Computed values

compound & case & functional & remark & result \\
\hline
amorphous In-Zn oxide (In:Zn = 2:1) & H on metal at an O vacancy holding two H (charge +2) & LAK on r2SCAN geometries & such values missed their lab check, which had only other elements; a learned potential made the glass; some sites include a lasting rearrangement of the glass & avg. absolute ²H QCC (C_Q, 8 sites) 0.056 MHz; ²H quadrupole coupling e²qQ/h (C_Q), smallest magnitude among 8 sites 0.030 MHz; unsigned quadrupolar coupling C_Q of the ²H nucleus, greatest value among 8 sites 0.069 MHz; SD (1σ) of abs(C_Q) for ²H over 8 sites 0.014 MHz; site-averaged ²H quadrupolar coupling magnitude abs(C_Q) over 5 sites bonded to 2 In 0.056 MHz; site-averaged ²H quadrupolar coupling magnitude abs(C_Q) over 3 sites bonded to 1 In and 1 Zn 0.056 MHz \\
amorphous indium gallium oxide with an atomic In:Ga ratio of 1:2 & H on metal at an O vacancy holding one H (charge -1; with two electrons trapped on metals) & r²SCAN & such values missed their lab check, which had only other elements; a learned potential made the glass; some sites may ionize in a larger cell; some sites aren't minima in HSE06; some sites include a lasting rearrangement of the glass; most sites are probably less stable than at charge +1 & avg. absolute ²H QCC (C_Q, 25 sites) 0.074 MHz; ²H quadrupole coupling e²qQ/h (C_Q), smallest magnitude among 25 sites 0.040 MHz; unsigned quadrupolar coupling C_Q of the ²H nucleus, greatest value among 25 sites 0.094 MHz; SD (1σ) of abs(C_Q) for ²H over 25 sites 0.016 MHz; site-averaged ²H quadrupolar coupling magnitude abs(C_Q) over 9 sites bonded to 1 Ga 0.080 MHz; site-averaged ²H quadrupolar coupling magnitude abs(C_Q) over 6 sites bonded to 2 Ga 0.079 MHz \\
a-In–Ga–Zn–O with cation ratio In:Ga:Zn = 10:1:1 & hydroxyl's H at an O vacancy holding two H (charge +2) & r²SCAN & such values missed their lab check, which had only other elements; a learned potential made the glass; some sites include a lasting rearrangement of the glass & avg. absolute ²H QCC (C_Q, 7 sites) 0.250 MHz; ²H quadrupole coupling e²qQ/h (C_Q), smallest magnitude among 7 sites 0.127 MHz; unsigned quadrupolar coupling C_Q of the ²H nucleus, greatest value among 7 sites 0.301 MHz; SD (1σ) of abs(C_Q) for ²H over 7 sites 0.064 MHz \\
amorphous gallium zinc oxide with an atomic Ga:Zn ratio of 2:1 & hydroxyl's H at interstitial H (charge -1; with two electrons trapped on metals) & r²SCAN & such values missed their lab check, which had only other elements; a learned potential made the glass; some sites may ionize in a larger cell; some sites aren't minima in HSE06; most sites include a lasting rearrangement of the glass & magnitude of the ²H NQCC C_Q, 10-site average for O–H groups bound through O to 1 Ga and 2 Zn 0.228 MHz \\
amorphous In-Zn oxide (In:Zn = 1:5) & H on metal at an O vacancy holding two H (charge +2) & LAK on r2SCAN geometries & such values missed their lab check, which had only other elements; a learned potential made the glass; some sites include a lasting rearrangement of the glass & avg. absolute ²H QCC (C_Q, 6 sites) 0.049 MHz; ²H quadrupole coupling e²qQ/h (C_Q), smallest magnitude among 6 sites 0.032 MHz; unsigned quadrupolar coupling C_Q of the ²H nucleus, greatest value among 6 sites 0.058 MHz; SD (1σ) of abs(C_Q) for ²H over 6 sites 0.009 MHz \\
low-density amorphous InGaZnO₄ (5.24 g/cm³) & H on metal at an O vacancy holding two H (charge 0) & r²SCAN & such values missed their lab check, which had only other elements; a learned potential made the glass; some sites include a lasting rearrangement of the glass & avg. absolute ²H QCC (C_Q, 18 sites) 0.066 MHz; ²H quadrupole coupling e²qQ/h (C_Q), smallest magnitude among 18 sites 0.032 MHz; unsigned quadrupolar coupling C_Q of the ²H nucleus, greatest value among 18 sites 0.085 MHz; SD (1σ) of abs(C_Q) for ²H over 18 sites 0.013 MHz; site-averaged ²H quadrupolar coupling magnitude abs(C_Q) over 5 sites bonded to 1 Ga and 1 Zn 0.073 MHz; site-averaged ²H quadrupolar coupling magnitude abs(C_Q) over 3 sites bonded to 1 In and 1 Zn 0.066 MHz \\
amorphous In-Zn oxide (In:Zn = 1:2) & hydroxyl's H at interstitial H (charge +1) & LAK on r2SCAN geometries & such values missed their lab check, which had only other elements; a learned potential made the glass; some sites aren't minima in HSE06; some sites include a lasting rearrangement of the glass & avg. absolute ²H QCC (C_Q, 27 sites) 0.225 MHz; ²H quadrupole coupling e²qQ/h (C_Q), smallest magnitude among 27 sites 0.085 MHz; unsigned quadrupolar coupling C_Q of the ²H nucleus, greatest value among 27 sites 0.302 MHz; SD (1σ) of abs(C_Q) for ²H over 27 sites 0.066 MHz; ⟨abs(C_Q)⟩ of ²H over 3 sites whose O is bonded to 2 In 0.222 MHz; magnitude of the ²H NQCC C_Q, 6-site average for O–H groups bound through O to 2 In and 1 Zn 0.218 MHz \\
a-In–Ga–Zn–O with cation ratio In:Ga:Zn = 1:1:4 & H on metal at an O vacancy holding one H (charge -1; with two electrons trapped on metals) & HSE06 on r2SCAN geometries & such values missed their lab check, which had only other elements; a learned potential made the glass; most sites may ionize in a larger cell; some sites include a lasting rearrangement of the glass; most sites are probably less stable than at charge +1 & site-averaged ²H quadrupolar coupling magnitude abs(C_Q) over 9 sites bonded to 2 Zn 0.065 MHz; site-averaged ²H quadrupolar coupling magnitude abs(C_Q) over 3 sites bonded to 3 Zn 0.048 MHz \\
a-In–Ga–Zn–O with cation ratio In:Ga:Zn = 3:2:1 & hydroxyl's H at interstitial H (charge +1) & LAK on r2SCAN geometries & such values missed their lab check, which had only other elements; a learned potential made the glass; some sites include a lasting rearrangement of the glass & magnitude of the ²H NQCC C_Q, 8-site average for O–H groups bound through O to 2 In and 1 Ga 0.232 MHz; magnitude of the ²H NQCC C_Q, 4-site average for O–H groups bound through O to 2 In and 1 Zn 0.243 MHz; magnitude of the ²H NQCC C_Q, 5-site average for O–H groups bound through O to 1 In and 1 Ga 0.195 MHz \\